Computed values

DFT (r2SCAN) predicts that CuInSeS [Cc] (remark: doubtful: the gap is so narrow that the bands may be inverted) has an electron effective mass m* of 0.06 m_e.

DFT (PBEsol) predicts that Sr2TeSe5 [Cmm2] has an electron effective mass m* of 0.38 m_e.

DFT (r2SCAN) gives RbLi₂F₃ [I4/mmm] an electron effective mass m* of 0.58 m_e.

HISS predicts that potassium tin tribromide (KSnBr₃) [Cmcm] has an electron effective mass m* of 0.48 m_e.

HSE06+D3(BJ) gives a 2D sheet of WSSe [Pmma] (1-layer-thick film) an electron effective mass m* of 0.31 m_e.

DFT (r2SCAN) gives Sc₄GaN₅ [Immm] an electron effective mass m* of 0.32 m_e.

DFT (r2SCAN) gives BaSrPbS₄ [P2₁/m] an electron effective mass m* of 0.57 m_e.

DFT (r2SCAN) predicts that Li₂TlCl₃ [Immm] has an electron effective mass m* of 0.56 m_e.

rSCAN gives In₂BiSbO₈ [Immm] (remark: doubtful: the gap is so narrow that the bands may be inverted) an electron effective mass m* of 0.16 m_e.

DFT (LDA) gives Cs₃Au₂Br [P4/mmm] (remark: doubtful) an electron effective mass m* of 0.33 m_e.

DFT (PBEsol) gives Ga4AlAs5 [Cm] an electron effective mass m* of 0.04 m_e.

DFT (r2SCAN) predicts that a sheet of Re2SSeTe2 [P-1] (1 layer) (remark: doubtful) has an electron effective mass m* of 3.04 m_e.

LDA (VWN) gives AcFBrI [R3m] an electron effective mass m* of 0.64 m_e.

DFT (r2SCAN) gives Ge₂Mg₂Se₃Te [Cm] an electron effective mass m* of 0.34 m_e.

r2SCAN-L gives Zn₄SeS₂Te [I-4] an electron effective mass m* of 0.15 m_e.

DFT (LDA) gives Na₂SeS [P6₃mc] an electron effective mass m* of 0.28 m_e.